Pca2_1 HfO2:(La,Al) with 6.25% La and 6.25% Al on the cation sublattice and 3.12% charge-compensating V_O on the O sublattice, stress-free, Hf28La2Al2O62 SQS supercell, one configuration by r2SCAN+rVV10 (remark: the polar phase is strongly distorted) -> mean static k value at fixed strain 24.2, ε11^S (static, a = long axis) 19.2, b-axis static k value at fixed strain 24.2, low-frequency dielectric constant along [001], the polar axis, at constant strain 29.4
anatase TiO2 with 1 Zn for Ti and 1 W for Ti in 8 formula units, lowest arrangement found, stress-free, space group P-42m, the ideal anatase cell's axes a ≤ b, single domain at 0 K and fixed strain by LDA (remark: the same calculation in r2SCAN+rVV10 missed its lab check) -> Tr(ε_static)/3 36.7, static dielectric constant along a 43.7, b-axis static k value 43.7, static dielectric constant along c 22.6
perovskite SrTiO3 with 6 Sr replaced by La and 6 Ti by Al in a supercell of 8 formula units, one quasi-random cell, stress-free, space group Ama2, pseudocubic axes a ≤ b ≤ c, single domain at 0 K and fixed strain by LDA (remark: the same calculation in r2SCAN+rVV10 missed its lab check; omits the quantum motion that keeps real SrTiO3 non-polar) -> Tr(ε_static)/3 29.6, static dielectric constant along a 33.4, b-axis static k value 27.8, static dielectric constant along c 27.8
rutile TiO2 with 2 Ti replaced by Al and 1 oxygen vacancy in a supercell of 16 formula units, lowest in energy of the configurations sampled, (110) film fully strained on IrO2, Cm structure, undistorted rutile axes a ≤ b, monodomain at 0 K with strain held fixed by LDA (remark: the same calculation in r2SCAN+rVV10 missed its lab check; the rutile cell can't hold a distortion that may lower it; for one orientation of the dopants; the cell is polar, so this may be a frozen ferroelectric's response; undoped rutile TiO2 comes out much too soft) -> Tr(ε_static)/3 68.4, through-thickness static relative permittivity 47.8, static dielectric constant along a 66.7, b-axis static k value 66.7, static dielectric constant along c 71.8